Simulation summary

According to r2SCAN, Ar_i diffusion in TiAl [P4/mmm] (at the highest saddle for in-plane diffusion in (001), Ar coordinated by 3 Al and 3 Ti, host Al displaced off lattice sites) (remark: run without spin, though r2SCAN would give the crystal moments) has a vibrational energy ħω of Ar in the fixed host (lower of two modes across the path) of 29 meV and a vibrational energy ħω of Ar in the fixed host (higher of two modes across the path) of 34 meV.
According to r2SCAN, a Ti_Hf-C_O pair in monoclinic HfO2 [P21/c] (charge state -2, at the O site coordinated by 4 Hf at 2.14–2.25 Å) has a Bader charge of O (one atom 2.3 Å from the defect's centre, the lower in value of 2 sorts there) of -1.33 e, a Bader charge of O (one atom 2.3 Å from the defect's centre, the higher in value of 2 sorts there) of -1.26 e, a Bader charge of O (one atom 2.4 Å from the defect's centre) of -1.32 e, a Bader charge of O (one atom 2.6 Å from the defect's centre) of -1.28 e, a Bader charge of Hf (one atom 2.6 Å from the defect's centre) of 2.52 e and a Bader charge of Hf (one atom 2.7 Å from the defect's centre) of 2.53 e.
According to B3LYP-D4/C-PCM, the first transition state in the aqueous cleavage of the Hf-O bond of HfF3-OSi(OH)3 (a cluster model of a silicate of Hf) by H2O2 (keeping its O-O bond) (3 further explicit waters, etchant at 1 mol/L, a path on which the metal first binds the new group; at this point: Hf-O forms) has an angle between the forming bond and the bond to the leaving group of 72 degrees.
At the r2SCAN+rVV10 level, antipolar orthorhombic (Pbca) ZrO2 with Y on 12.5% of the cation sites and compensating vacancies on 3.12% of the O sites (clamped to the polar phase's (001) plane at 0% biaxial strain, in its own lowest orientation, one quasi-random Zr28Y4O62 cell) (remark: not checked against measurements; a more distorted form of the stress-free polar phase is lower) shows an energy relative to the polar Pca21 film of -17.7 meV per formula unit.